Calculated properties

ωB97X-D3(BJ) run on oxidative-addition intermediate in the homogeneous gas reaction between RhH(PF3)3 and H2 that produces RhH3(PF3)3, in the singlet state, with the new bonds and those yet to be cleaved finished: relative entropy at 298 K and 1 bar (vs. separated reactants) = -119.4 J/(mol K), total Hirshfeld charge of the reactant 1 fragment = -0.02 e
ωB97X-D3(BJ) run on reactant-complex minimum on the gas-phase potential energy surface for the protolysis TaBr5 + (CH3)3CNH2 → Ta((CH3)3CNH)Br4 + HBr, multiplicity: singlet finished: relative entropy at 298 K and 1 bar (vs. separated reactants) = -185.1 J/(mol K), total Hirshfeld charge of the reactant 1 fragment = -0.21 e
ωB97X-D3(BJ) run on pre-reaction complex of the gas-phase ligand exchange ReCl5 + Al(CH3)3 → Re(CH3)Cl4 + Al(CH3)2Cl, spin triplet finished: relative entropy at 298 K and 1 bar (vs. separated reactants) = -147.5 J/(mol K), total Hirshfeld charge of the reactant 1 fragment = 0.30 e, fragment spin population of reactant 1 = 1.98
ωB97X-D3(BJ) run on the reactant complex of the gas-phase abstraction Cu(P(CH3)3)Cp + O → Cu(P(CH2)(CH3)2)Cp + OH, triplet finished: relative entropy at 298 K and 1 bar (vs. separated reactants) = -109.0 J/(mol K), Cu–O bond length (additional bond between the reactants) = 1.85 Å, bond order (Mayer) of the additional Cu···O bonding interaction between the reactants = 0.87, total Hirshfeld charge of the reactant 1 fragment = 0.42 e, fragment spin population of reactant 1 = 0.91
ωB97X-D3(BJ) run on the reactant complex of the gas-phase ligand exchange ZrH2Cl2 + AlH3 → ZrH3Cl + AlH2Cl, singlet finished: relative entropy at 298 K and 1 bar (vs. separated reactants) = -150.6 J/(mol K), Zr–Al bond length (additional bond between the reactants) = 2.63 Å, bond order (Mayer) of the additional Zr···Al bonding interaction between the reactants = 0.57, Zr–H bond length (additional bond between the reactants) = 2.13 Å, bond order (Mayer) of the additional Zr···H bonding interaction between the reactants = 0.30, H–Al bond length (additional bond between the reactants) = 1.65 Å
ωB97X-D3(BJ) run on pre-reaction complex of the gas-phase oxygen-atom transfer CoCl2 + N2O → CoOCl2 + N2, total spin 3/2 finished: relative entropy at 298 K and 1 bar (vs. separated reactants) = -110.6 J/(mol K), total Hirshfeld charge of the reactant 1 fragment = -0.15 e, fragment spin population of reactant 1 = 2.96
ωB97X-D3(BJ) run on product complex for the gas-phase ligand-exchange reaction InF3 + GeH4 → InHF2 + GeH3F, multiplicity: singlet finished: relative entropy at 298 K and 1 bar (vs. separated reactants) = -122.8 J/(mol K), total Hirshfeld charge of the reactant 1 fragment = -0.25 e
ωB97X-D3(BJ) run on reactant complex for gas-phase oxidative addition of CH3OH to CoCl2 to give CoH(CH3O)Cl2, total spin 3/2 finished: relative entropy at 298 K and 1 bar (vs. separated reactants) = -120.3 J/(mol K), total Hirshfeld charge of the reactant 1 fragment = -0.23 e, fragment spin population of reactant 1 = 2.94